Formula, Space group, Case, Functional, Remark, Result
Ge₁₃C, I-4m2, +1% (001) biaxial strain, GGA-PBEsol, -, density of states within about 0.4 eV of the Fermi energy 0.113 states/eV per atom; strain energy per atom 1.756 meV atom⁻¹; direction-averaged in-plane stress σ_ip (positive for tension) 1.246 GPa
W5VN6, P-6m2, -, MACE-MPA-0 (machine-learned potential), -, lowest zone-center optical phonon frequency (negative if imaginary) 57.85 cm^-1
SrNiSi, P4/nmm, +1% (001) biaxial strain, HISS, -, lowest zone-center optical phonon frequency (negative if imaginary) 43.83 cm^-1
SrSbO3, R-3, -, SevenNet-l3i5 (machine-learned potential), doubtful: the cell is unstable against strain in DFT, single-crystal elastic constant C44 34.49 GPa; Poisson's ratio (Voigt–Reuss–Hill average) 0.344; aggregate compressional wave velocity V_P 5.500 km/s; isotropic aggregate V_S 2.682 km/s; Debye temperature from elastic constants 365.4 K
Hf₂ZrPtS₈, C2/m, -, HSE, -, calculated band-gap energy 1.30 eV
Ta₂Ru₂PtCo₃, C2/m, -, PET-OMat-S (machine-learned potential), without LO-TO splitting, highest optical phonon frequency at Γ 261 cm^-1
V₆CoSe₂, P-62m, same cell size and shape as Ti₆CoSe₂, GGA-PBEsol, doubtful: two programs disagree under PBEsol, highest spin magnetic moment among all atomic sites 0.261 Bohr magnetons
YTaAl, P4/nmm, -, HSE12s+SOC, -, density of states within about 0.2 eV of the Fermi energy 0.468 states/eV per atom